PET-OMat-S (machine-learned potential) gives the W_Nb defect in Zr2NbSi2 [P4/mbm, #127] (1/6 substitution) a substitution energy of 0.64 eV.
PET-MAD-S 1.6 (machine-learned potential) gives CdBeHg2Te4 [I-42m] an elastic constant C44 of 24.73 GPa, a largest normal-mode wavenumber at the simulation cell's Brillouin-zone center of 392.4 cm^-1, an enthalpy of mixing ΔH_mix from the I-42m end members CdHg3Te4 and CdBe3Te4 of -4.258 meV atom⁻¹, a Poisson's ratio νH in the Hill approximation of 0.319, a longitudinal wave speed cL in a polycrystal of 3.151 km s⁻¹ and a polycrystalline transverse sound velocity of 1.624 km s⁻¹.
DFT (r2SCAN) gives the Zn_Au defect in Ag3AuSe2 [R32, #155] (1/4 substitution) an a-axis lattice constant of 7.349 angstrom, a c lattice constant of 8.545 angstrom, an avg. dopant–NN distance (2 neighbors) of 2.430 angstrom and a volume change per atom of -0.395 %.
PBEsol+DMFT predicts that the (10-10) surface of ScRu3Sn2 [P-3m1] (3.9 Å film) has a maximum PM-phase persistent d-shell moment of 0.403 μB, a maximum equal-time d-shell moment of 1.607 μB and an effective mass enhancement of 1.323.
DFT-PBEsol predicts that CrRu2Sn [Fm-3m] (remark: not the ground state) has a DOS within ~0.4 eV of EF of 0.571 states/eV per atom, a spin polarisation near the Fermi level of 85.49 %, a maximum atom-resolved spin moment of 2.265 μB, a magnetocrystalline anisotropy energy (positive for an easy axis) of 0.000 meV atom⁻¹, a magneto-crystalline anisotropy energy (MAE) per volume (positive values favour an easy axis) of 0.000 MJ/m³ and an orbital part of the moment on the most strongly magnetic element of -0.002 μB.
r²SCAN+SOC predicts that a neutral Zr vacancy (site 2 of 2) in Zr6GaAl [P-6m2] (24-atom cell, from the pure elements) has a defect formation energy of 1.88 eV.
DFT (r2SCAN) gives the (001) surface of Sc4O5 [I4/m] (4.3 Å film) an average nearest-neighbor distance ⟨dNN⟩ of 2.093 angstrom, a height difference between the highest and lowest nuclei in the film of 2.705 angstrom and a shortest interatomic distance of 2.075 angstrom.
HSEsol gives Hf2S2SeTe [Pm, #6] a calculated bandgap energy of 0.26 eV.
hybrid DFT (HSE06) predicts that the neutral v_Al defect (next to 6 Al and 6 Cr) in TiCrAlC [P-6m2, #187] (32-atom supercell, referenced to the pure elements) (remark: doubtful: it includes the strain energy of another functional's geometry) has a defect formation energy of -2.93 eV.
vdW-DF2 predicts that the Ag_Mn defect in L10 MnAl (1/16 substitution) (remark: doubtful) has a net spin magnetic moment per cell of 33.34 μB.
hybrid DFT (HSE06) gives the N_C defect (5-fold site) in Mg2C3 [C2/m, #12] (1/36 substitution) (remark: doubtful: it includes the strain energy of another functional's geometry) a substitution energy of 0.00 eV.
hybrid DFT (HSE06) predicts that the Pt_Pd defect (12-fold site) in La3Pd5Si [C2/m, #12] (1/20 substitution) has a substitution energy of -0.41 eV.